According to PBEsol, a (101) film of Ni2TlS2 (about 7 Å thick, with O for the outermost S) has a work function of 4.67 eV.